{"compound": "HfCoAl2", "space_group": "Cmcm", "system": "(010) surface, no spin", "method": "DFT-r2SCAN", "surface formation energy [J/m2]": 2.14}
{"compound": "ordered W0.75Mo0.25(321) slab", "space_group": "#223", "method": "DFT-r2SCAN", "surface formation energy [J/m2]": 3.64}
{"compound": "Be4Te5Zn(130) slab", "space_group": "#82", "method": "r²SCAN+rVV10", "surface formation energy [J/m2]": 0.71}
{"compound": "AgCl2(114) slab", "space_group": "#141", "method": "r²SCAN+rVV10", "surface formation energy [J/m2]": 0.29}
{"compound": "Sc5SiS4", "space_group": "I4/m", "system": "(310) surface", "method": "DFT-r2SCAN", "surface formation energy [J/m2]": 0.70}
{"compound": "Hf2TeO6", "space_group": "P-31m", "system": "(0001) surface", "method": "r²SCAN+rVV10", "surface formation energy [J/m2]": 0.63}
{"compound": "AsNaS2Sc2(10-17) slab", "space_group": "#160", "method": "DFT-r2SCAN", "surface formation energy [J/m2]": 0.57}
{"compound": "PbSe4", "space_group": "P212121", "system": "(001) surface", "method": "r²SCAN+rVV10", "surface formation energy [J/m2]": 0.18}
{"compound": "BaGa2Ge15In6Sr3(3-2-12) slab", "space_group": "#146", "method": "DFT-r2SCAN", "remark": "perhaps lowered by a distortion", "surface formation energy [J/m2]": 0.68}
{"compound": "SSb2Sc3(10-13) slab", "space_group": "#164", "method": "DFT-r2SCAN", "surface formation energy [J/m2]": 0.67}
{"compound": "C10MgSi10(11-20) slab", "space_group": "#160", "method": "DFT-r2SCAN", "surface formation energy [J/m2]": 3.04}
{"compound": "W7N", "space_group": "C2/m", "system": "(001) surface", "method": "DFT-r2SCAN", "surface formation energy [J/m2]": 2.05}
{"compound": "TiWO4", "space_group": "P21/c", "system": "(011) surface", "method": "r²SCAN+rVV10", "surface formation energy [J/m2]": 1.38}
{"compound": "Ga4GeSe4", "space_group": "I-4", "system": "(101) surface", "method": "r²SCAN+rVV10", "surface formation energy [J/m2]": 0.71}
{"compound": "Mg4O5V(31-2) slab", "space_group": "#12", "method": "r²SCAN+U", "surface formation energy [J/m2]": 1.17}
{"compound": "Nb2Ni", "space_group": "I4/mcm", "system": "(103) surface, no spin", "method": "DFT-r2SCAN", "surface formation energy [J/m2]": 2.75}
{"compound": "As2PbTe4(111) slab", "space_group": "#15", "method": "r²SCAN+rVV10", "remark": "perhaps lowered by a distortion", "surface formation energy [J/m2]": 0.31}
{"compound": "Mo16S31(0001) slab", "space_group": "#160", "method": "r²SCAN+rVV10", "surface formation energy [J/m2]": 0.19}
{"compound": "ordered K0.5Na0.5SbSe2(12-1) slab", "space_group": "#13", "method": "r²SCAN+rVV10", "surface formation energy [J/m2]": 0.32}
{"compound": "C5NNb6(10-1) slab", "space_group": "#12", "method": "DFT-r2SCAN", "surface formation energy [J/m2]": 1.55}
{"compound": "MoO3(10-11) slab", "space_group": "#146", "method": "DFT-r2SCAN", "surface formation energy [J/m2]": 0.43}
{"compound": "Al3As3SZn(110) slab", "space_group": "#31", "method": "DFT-r2SCAN", "surface formation energy [J/m2]": 0.60}
{"compound": "Ni5O4S(0001) slab", "space_group": "#194", "method": "DFT-r2SCAN", "surface formation energy [J/m2]": 0.89}
{"compound": "GaH2Y(130) slab", "space_group": "#63", "method": "r²SCAN+rVV10", "surface formation energy [J/m2]": 0.95}
{"compound": "TiW3(013) slab", "space_group": "#71", "method": "DFT-r2SCAN", "surface formation energy [J/m2]": 3.44}
{"compound": "As4Cl6Cs3F7O(1-10) slab", "space_group": "#1", "method": "DFT-r2SCAN", "surface formation energy [J/m2]": 0.08}
{"compound": "B4CScTi2(0001) slab", "space_group": "#166", "method": "DFT-r2SCAN", "surface formation energy [J/m2]": 3.56}
{"compound": "N4TiZr2(301) slab", "space_group": "#62", "method": "DFT-r2SCAN", "remark": "may be polar", "surface formation energy [J/m2]": 1.65}
{"compound": "IrS3Sb(001) slab", "space_group": "#62", "method": "DFT-r2SCAN", "surface formation energy [J/m2]": 0.24}
{"compound": "TiSe7", "space_group": "P21/m", "system": "(10-3) surface", "method": "r²SCAN+D4", "surface formation energy [J/m2]": 0.23}
{"compound": "Y2MnO5", "space_group": "C2/m", "system": "(001) surface", "method": "DFT-PBEsol", "surface formation energy [J/m2]": 1.16}
{"compound": "BrF3O4Sb4(210) slab", "space_group": "#7", "method": "r²SCAN+rVV10", "surface formation energy [J/m2]": 0.22}